When pyrargyrite silver thioantimonite in No. 161 is calculated with r2SCAN with spin–orbit coupling (remark: The undoped crystal's own electrons and holes change the coefficient by 10 μV/K or more up to 10¹⁸ per cm³ at 900 K, and the second set's often at heavier doping and lower temperature too. Those values hang on the gap, and on giving electrons and holes the same relaxation time. r2SCAN usually makes a gap too narrow. HSE06 gives these bands a gap of 1.44 eV), the undoped carriers of each sign (600 K) is 5.5e+15 per cm³ and the undoped carriers of each sign (900 K) is 2.4e+17 per cm³.
We ran HSE06 with spin–orbit coupling on AlSiTe3 in P-31m and found that its undoped carriers of each sign (900 K) is 1.4e+16 per cm³.
We ran HSE06 with spin–orbit coupling on 1T-platinum diselenide in No. 164 and found that its undoped carriers of each sign (300 K) is 9.3e+18 per cm³, its undoped carriers of each sign (600 K) is 3.2e+19 per cm³ and its undoped carriers of each sign (900 K) is 7.4e+19 per cm³.
When orthorhombic ScNbCo2Bi2 in No. 31 is calculated with HSE06 with spin–orbit coupling, the undoped carriers of each sign (600 K) is 8.9e+15 per cm³ and the undoped carriers of each sign (900 K) is 4.9e+17 per cm³.
When 2H-tungsten disulfide in No. 194 is calculated with r2SCAN with spin–orbit coupling (remark: The undoped crystal's own electrons and holes change the coefficient by 10 μV/K or more up to 10¹⁸ per cm³ at 900 K, and the second set's often at heavier doping and lower temperature too. Those values hang on the gap, and on giving electrons and holes the same relaxation time. r2SCAN usually makes a gap too narrow. HSE06 gives these bands a gap of 1.51 eV), the undoped carriers of each sign (600 K) is 2.2e+15 per cm³ and the undoped carriers of each sign (900 K) is 1.5e+17 per cm³.
When monoclinic sodium cuprate(III) (NaCuO2) in No. 12 is calculated with r2SCAN with spin–orbit coupling (remark: The undoped crystal's own electrons and holes change the coefficient by 10 μV/K or more up to 10¹⁸ per cm³ at 600 K and up to 10¹⁹ at 900 K, and the second set's often at heavier doping and lower temperature too. Those values, of which some even have their sign reversed, hang on the gap, and on giving electrons and holes the same relaxation time. r2SCAN usually makes a gap too narrow. HSE06 gives these bands a gap of 2.52 eV), the undoped carriers of each sign (600 K) is 1.4e+17 per cm³ and the undoped carriers of each sign (900 K) is 4.7e+18 per cm³.
When GaAlP2 in I-42d is calculated with r2SCAN with spin–orbit coupling, the undoped carriers of each sign (900 K) is 9.3e+14 per cm³.
When tetragonal Hg4Te2SeS in No. 121 is calculated with HSE06 with spin–orbit coupling, the undoped carriers of each sign (300 K) is 1.1e+18 per cm³, the undoped carriers of each sign (600 K) is 4.3e+18 per cm³ and the undoped carriers of each sign (900 K) is 9.8e+18 per cm³.
When TmNiSb in F-43m is calculated with HSE06, the undoped carriers of each sign (300 K) is 1.3e+16 per cm³, the undoped carriers of each sign (600 K) is 1.8e+18 per cm³ and the undoped carriers of each sign (900 K) is 1.2e+19 per cm³.
When BaYCuSeS2 in Cmcm is calculated with r2SCAN with spin–orbit coupling, the undoped carriers of each sign (900 K) is 2.8e+16 per cm³.
When hexagonal antiperovskite Ba3BiN is calculated with HSE06 with spin–orbit coupling, the undoped carriers of each sign (600 K) is 1.8e+15 per cm³ and the undoped carriers of each sign (900 K) is 1.1e+17 per cm³.
When monoclinic BaAl2As2 in No. 14 is calculated with HSE06 with spin–orbit coupling, the undoped carriers of each sign (900 K) is 1.6e+16 per cm³.
When rhombohedral GaGeSe in No. 166 is calculated with r2SCAN with spin–orbit coupling (remark: The undoped crystal's own electrons and holes change the coefficient by 10 μV/K or more up to 10¹⁸ per cm³ at 900 K, and the second set's often at heavier doping and lower temperature too. Those values hang on the gap, and on giving electrons and holes the same relaxation time. r2SCAN usually makes a gap too narrow. HSE06 gives these bands a gap of 0.98 eV), the undoped carriers of each sign (600 K) is 2.1e+16 per cm³ and the undoped carriers of each sign (900 K) is 3.7e+17 per cm³.
We ran r2SCAN with spin–orbit coupling on CuN3 in I41/amd (remark: The undoped crystal's own electrons and holes change the coefficient by 10 μV/K or more up to 10¹⁸ per cm³ at 900 K, and the second set's often at heavier doping and lower temperature too. Those values hang on the gap, and on giving electrons and holes the same relaxation time. r2SCAN usually makes a gap too narrow. HSE06 gives these bands a gap of 2.03 eV) and found that its undoped carriers of each sign (600 K) is 2.7e+15 per cm³ and its undoped carriers of each sign (900 K) is 2.5e+17 per cm³.
When Bi2O2S in Pnnm is calculated with r2SCAN with spin–orbit coupling (remark: The undoped crystal's own electrons and holes change the coefficient by 10 μV/K or more up to 10¹⁸ per cm³ at 900 K, and the second set's often at heavier doping and lower temperature too. Those values hang on the gap, and on giving electrons and holes the same relaxation time. r2SCAN usually makes a gap too narrow. HSE06 gives these bands a gap of 1.25 eV), the undoped carriers of each sign (600 K) is 8.1e+15 per cm³ and the undoped carriers of each sign (900 K) is 3.3e+17 per cm³.
When Y4Te3S4 in C2/m is calculated with r2SCAN with spin–orbit coupling, the undoped carriers of each sign (900 K) is 1.6e+16 per cm³.
When monoclinic Na2PdF4 in No. 14 is calculated with r2SCAN with spin–orbit coupling, the undoped carriers of each sign (900 K) is 7.1e+16 per cm³.
When tetragonal NiRhAs in No. 129 is calculated with HSE06 with spin–orbit coupling, the undoped carriers of each sign (300 K) is 1.5e+21 per cm³, the undoped carriers of each sign (600 K) is 1.5e+21 per cm³ and the undoped carriers of each sign (900 K) is 1.5e+21 per cm³.
We ran HSE06 with spin–orbit coupling on orthorhombic YbIn2Se4 in No. 66 and found that its undoped carriers of each sign (600 K) is 2.5e+17 per cm³ and its undoped carriers of each sign (900 K) is 7.2e+18 per cm³.
When tetragonal BaPd2P4 in No. 139 is calculated with r2SCAN with spin–orbit coupling (remark: The undoped crystal's own electrons and holes change the coefficient by 10 μV/K or more up to 10²¹ per cm³ at 300 K, up to 10²¹ at 600 K and up to 10²¹ at 900 K, and the second set's often at heavier doping and lower temperature too. Those values hang on the overlap, and on giving electrons and holes the same relaxation time. r2SCAN can close a real gap. HSE06 gives these bands no gap), the undoped carriers of each sign (300 K) is 9.7e+20 per cm³, the undoped carriers of each sign (600 K) is 1e+21 per cm³ and the undoped carriers of each sign (900 K) is 1.2e+21 per cm³.
When rhombohedral Y3In3ZrSe8 in No. 166 is calculated with HSE06 with spin–orbit coupling, the undoped carriers of each sign (300 K) is 1e+15 per cm³, the undoped carriers of each sign (600 K) is 3e+17 per cm³ and the undoped carriers of each sign (900 K) is 2.6e+18 per cm³.
When InIrSe3 in R-3 is calculated with HSE06 with spin–orbit coupling, the undoped carriers of each sign (600 K) is 6.7e+16 per cm³ and the undoped carriers of each sign (900 K) is 1.4e+18 per cm³.
We ran r2SCAN with spin–orbit coupling on tetragonal BaCaTe4 in No. 125 (remark: The undoped crystal's own electrons and holes change the coefficient by 10 μV/K or more up to 10¹⁹ per cm³ at 600 K and up to 10¹⁹ at 900 K, and the second set's often at heavier doping and lower temperature too. Those values, of which some even have their sign reversed, hang on the gap, and on giving electrons and holes the same relaxation time. r2SCAN usually makes a gap too narrow. HSE06 gives these bands a gap of 0.80 eV) and found that its undoped carriers of each sign (300 K) is 3.8e+15 per cm³, its undoped carriers of each sign (600 K) is 1.1e+18 per cm³ and its undoped carriers of each sign (900 K) is 9.6e+18 per cm³.
We ran HSE06 with spin–orbit coupling on Ag4Hg3Sn2Se9 in P1 and found that its undoped carriers of each sign (600 K) is 2.3e+15 per cm³ and its undoped carriers of each sign (900 K) is 1.1e+17 per cm³.
When monoclinic IrSi3P3 in No. 4 is calculated with r2SCAN with spin–orbit coupling, the undoped carriers of each sign (900 K) is 1.6e+16 per cm³.
When triclinic GaSe2 in No. 2 is calculated with HSE06 with spin–orbit coupling, the undoped carriers of each sign (900 K) is 3.8e+16 per cm³.
We ran r2SCAN with spin–orbit coupling on monoclinic In2Te2Se in No. 9 and found that its undoped carriers of each sign (600 K) is 2e+14 per cm³ and its undoped carriers of each sign (900 K) is 2.4e+16 per cm³.
We ran HSE06 with spin–orbit coupling on CoPSe in P21/c and found that its undoped carriers of each sign (600 K) is 1.1e+16 per cm³ and its undoped carriers of each sign (900 K) is 4.7e+17 per cm³.
When tetragonal In2AsP in No. 122 is calculated with r2SCAN with spin–orbit coupling (remark: The undoped crystal's own electrons and holes change the coefficient by 10 μV/K or more up to 10¹⁸ per cm³ at 600 K and up to 10¹⁹ at 900 K, and the second set's often at heavier doping and lower temperature too. Those values hang on the gap, and on giving electrons and holes the same relaxation time. r2SCAN usually makes a gap too narrow. HSE06 gives these bands a gap of 0.88 eV), the undoped carriers of each sign (300 K) is 4.5e+13 per cm³, the undoped carriers of each sign (600 K) is 3.3e+16 per cm³ and the undoped carriers of each sign (900 K) is 4.1e+17 per cm³.
We ran r2SCAN with spin–orbit coupling on monoclinic Ca2RhTaO6 in No. 14 (remark: The undoped crystal's own electrons and holes change the coefficient by 10 μV/K or more up to 10¹⁸ per cm³ at 900 K, and the second set's often at heavier doping and lower temperature too. Those values hang on the gap, and on giving electrons and holes the same relaxation time. r2SCAN usually makes a gap too narrow. HSE06 gives these bands a gap of 2.93 eV; The holes are so heavy that they may hop rather than move in bands, which the calculation assumes) and found that its undoped carriers of each sign (900 K) is 5.7e+16 per cm³.
When rhombohedral SrGa2P2 in No. 166 is calculated with r2SCAN with spin–orbit coupling (remark: The undoped crystal's own electrons and holes change the coefficient by 10 μV/K or more up to 10¹⁸ per cm³ at 600 K and up to 10¹⁹ at 900 K, and the second set's often at heavier doping and lower temperature too. Those values hang on the gap, and on giving electrons and holes the same relaxation time. r2SCAN usually makes a gap too narrow. HSE06 gives these bands a gap of 0.56 eV), the undoped carriers of each sign (300 K) is 3e+16 per cm³, the undoped carriers of each sign (600 K) is 1.6e+18 per cm³ and the undoped carriers of each sign (900 K) is 7.7e+18 per cm³.
When tetragonal HgAl2Te4 in No. 82 is calculated with r2SCAN with spin–orbit coupling, the undoped carriers of each sign (600 K) is 1.1e+14 per cm³ and the undoped carriers of each sign (900 K) is 1.9e+16 per cm³.